DFT results

monoclinic TaNbW2 (space group P2/m) was studied in r²SCAN (remark: doubtful: it includes the strain energy of another functional's geometry), where its formation energy equals -0.05 eV/atom.
Nb2CN (space group Pmmn) was studied in GGA-PBE (remark: doubtful: it includes the strain energy of another functional's geometry), where its formation energy equals -0.92 eV/atom.
Within PBE+rVV10L, trigonal NaAg2Cu3Cl6 (space group P31m) (remark: doubtful: it includes the strain energy of another functional's geometry) is found to have a formation energy of -0.65 eV/atom.
orthorhombic Ga2AlN3 (space group Imm2) was studied in PET-OMat-S (machine-learned potential), where its formation energy equals -0.83 eV/atom.
Within TPSS, tetragonal HfZrSi2O8 (space group I-4m2) (remark: doubtful: it includes the strain energy of another functional's geometry) is found to have a formation energy of -3.25 eV/atom.
orthorhombic Na9Sb2P (space group Immm) was studied in GGA-PBEsol, where its formation energy equals -0.37 eV/atom.
Within r²SCAN, Al4PSbAs2 (space group I-4) (remark: doubtful: it includes the strain energy of another functional's geometry) is found to have a formation energy of -0.54 eV/atom.
Within PW91, monoclinic Ge3Si5 (space group Cm) (remark: doubtful: it includes the strain energy of another functional's geometry) is found to have a formation energy of 0.12 eV/atom.